DFT results

[SevenNet-0 (machine-learned potential)] SrCaZr2O6 (P4/mmm): atomic volume = 14.6 Å³ per atom
[SevenNet-l3i5 (machine-learned potential)] platinum palladium silicide PtPdSi (#6), +2.25% biaxial strain in the (001) plane: atomic volume = 14.9 Å³ per atom
[MACE-MPA-0 (machine-learned potential)] K2BiNbO6 (Pmm2): atomic volume = 14.7 Å³ per atom
[GGA-PBEsol] ordered Sc₀.₅In₀.₅ZrN₂ (#65): atomic volume = 11.9 Å³ per atom